Formula	System	Method	Remark	Result
reactant complex of the gas-phase ligand exchange Mo(N(CH3)2)4 + SiH2I2 → Mo(N(CH3)2)3I + SiH2IN(CH3)2	2S+1 = 1	ωB97X-V	-	Si-N distance (bond that the reaction forms) 1.83 Å; Si-N Mayer bond order (bond that the reaction forms) 0.83
clean NiAl(110)	ordered monolayer of the phosphonic acid C8H19O3P (R-PO(OH)2 → RPO3* + H2, R = octyl)	BEEF-vdW on rev-vdW-DF2 geometries	this kind of calculation missed its lab check; at one density or more, the molecules pull a cation off the surface, and may etch it	packing density with the lowest energy per molecule (out of 3.46 and 4.33) 3.46 molecules/nm²